According to r2SCAN+rVV10, COS in R3m has a formation energy from the elements of -0.53 eV atom⁻¹.

At the r²SCAN level, orthorhombic B₆Gd₂Os in Pbam, #55 shows a formation energy from the elements of -0.64 eV atom⁻¹.

At the r2SCAN+rVV10 level, In2AlSbSe6 in C2/c shows a formation energy from the elements of -0.58 eV atom⁻¹.

At the r²SCAN level, trigonal IMgO₆Tl in P312, #149 shows a formation energy from the elements of -1.07 eV atom⁻¹.

According to r²SCAN, SrRh2Al10 in Cmcm has a formation energy from the elements of -0.55 eV atom⁻¹.

According to r2SCAN+rVV10, triclinic C₁₄H₁₅FO₃S in P-1, #2 has a formation energy from the elements of -0.29 eV atom⁻¹.

At the r²SCAN level, monoclinic BiO₆Sr₃ in P2₁/c, #14 shows a formation energy from the elements of -2.19 eV atom⁻¹.

According to r2SCAN+rVV10, triclinic C₁₄H₁₂N₂O₄SZn in P-1, #2 has a formation energy from the elements of -0.32 eV atom⁻¹.

At the r²SCAN level, La6Ru2Zn in C2/m shows a formation energy from the elements of -0.22 eV atom⁻¹.

According to r²SCAN, BaSrMgAg in F-43m has a formation energy from the elements of -0.08 eV atom⁻¹.

At the r2SCAN+U level, orthorhombic Al₂CeGdO₆ in Imm2, #44 shows a formation energy from the elements of -3.67 eV atom⁻¹.

According to r2SCAN+rVV10, cubic HK₃Se in Pm-3m, #221 has a formation energy from the elements of -0.88 eV atom⁻¹.

At the r²SCAN level, monoclinic AgLa₃Sn in C2/m, #12 shows a formation energy from the elements of -0.47 eV atom⁻¹.

At the r2SCAN+rVV10 level, Th3P4-type Nd₃Se₄ shows a formation energy from the elements of -2.18 eV atom⁻¹.

According to r²SCAN, tetragonal As₂Cr₂HNa₂ in I4/mmm, #139 has a formation energy from the elements of -0.50 eV atom⁻¹.

According to r2SCAN+rVV10, triclinic C₄H₁₄N₃O₁₂S₂Tb in P-1, #2 has a formation energy from the elements of -0.68 eV atom⁻¹.

According to r2SCAN+rVV10, monoclinic C₁₇H₁₀N₄O₅ in C2/c, #15 has a formation energy from the elements of -0.24 eV atom⁻¹.

At the r2SCAN+rVV10 level, tetragonal Cu₆MnTaTe₈ in P-4m2, #115 shows a formation energy from the elements of -0.22 eV atom⁻¹.

At the r2SCAN+rVV10 level, monoclinic Br₆SSn₄ in C2/m, #12 shows a formation energy from the elements of -0.76 eV atom⁻¹.

According to r²SCAN, rhombohedral Ba₃KO₆Rh in R-3c, #167 has a formation energy from the elements of -2.15 eV atom⁻¹.

According to r2SCAN+rVV10, CsZn4Sb3 in P4/mmm has a formation energy from the elements of -0.23 eV atom⁻¹.

According to r²SCAN, tetragonal AlFe₁₄W in P4/mmm, #123 has a formation energy from the elements of -0.01 eV atom⁻¹.

At the r2SCAN+rVV10 level, Sc2BiTe in Pbcm shows a formation energy from the elements of -1.13 eV atom⁻¹.

According to r2SCAN+rVV10, monoclinic Cl₆KOsTl in C2, #5 has a formation energy from the elements of -1.16 eV atom⁻¹.